First-principles data

crystal  functional  remark  result
the gas-phase ligand exchange MoCl4 + Al(N(CH3)2)3 → Mo(N(CH3)2)Cl3 + Al(N(CH3)2)2Cl  ωB97M-V//ωB97X-D3(BJ)  not checked against measurements  enthalpy of reaction at 298 K -73.2 kJ/mol; Gibbs free energy change for the reaction at 100 °C and 1 bar -85.8 kJ/mol; Gibbs free energy change for the reaction at 200 °C and 1 bar -89.0 kJ/mol; Gibbs free energy change for the reaction at 300 °C and 1 bar -92.3 kJ/mol; Gibbs free energy change for the reaction at 400 °C and 1 bar -95.6 kJ/mol
the gas-phase ligand exchange ScBr3 + AlCl3 → ScBr2Cl + AlBrCl2  PBE0-D3(BJ)//ωB97X-D3(BJ)  not checked against measurements  enthalpy of reaction at 298 K 1.5 kJ/mol